Crystal	Symmetry	Method	Enthalpy of formation [eV atom⁻¹]
VGa2	#70	DFT-r2SCAN	-0.09